## ZrN (P63/mmc)
r2SCAN results
shear modulus: 160 GPa
elastic modulus: 396 GPa
experimental value: ZrN (fcc, Fm-3m): Young's modulus 510 GPa; ZrN (rock salt, Fm-3m): shear modulus 153 GPa (average shear modulus)

## LaCuTeSe (No. 14)
r2SCAN+rVV10 results
shear modulus: 32 GPa
elastic modulus: 82 GPa

## UAuGa5 (No. 123)
r2SCAN results
shear modulus: 46 GPa
elastic modulus: 118 GPa

## TbAlGe2O7 (No. 14)
r2SCAN+rVV10 results
shear modulus: 69 GPa
elastic modulus: 180 GPa

## ZnGa2Ge3Te2 (No. 5)
r2SCAN results
shear modulus: 32 GPa
elastic modulus: 80 GPa

## perovskite europium manganite
r2SCAN results
shear modulus: 83 GPa
elastic modulus: 216 GPa

## ordered Zr0.75Ti0.25N (No. 65)
r2SCAN results
shear modulus: 161 GPa
elastic modulus: 401 GPa

## Ca2GaPN4 (I-4)
r2SCAN results
shear modulus: 65 GPa
elastic modulus: 168 GPa

## Mn5Co6Si (No. 71)
r2SCAN results
shear modulus: 128 GPa
elastic modulus: 321 GPa

## V2SiO7 (No. 205)
r2SCAN results
shear modulus: 52 GPa
elastic modulus: 124 GPa

## Ce4Sb3 (No. 220)
r2SCAN results
shear modulus: 33 GPa
elastic modulus: 82 GPa

## CaAl2O4 (P63)
r2SCAN results
shear modulus: 46 GPa
elastic modulus: 117 GPa

## YZr3N4 (No. 166)
r2SCAN results
shear modulus: 154 GPa
elastic modulus: 381 GPa

## BaCu2GeS4 (No. 152)
r2SCAN+rVV10 results
shear modulus: 34 GPa
elastic modulus: 88 GPa

## Cu3GeSe4 (No. 31)
r2SCAN results
shear modulus: 26 GPa
elastic modulus: 70 GPa

## calcium orthotellurate (No. 148)
r2SCAN results
shear modulus: 51 GPa
elastic modulus: 133 GPa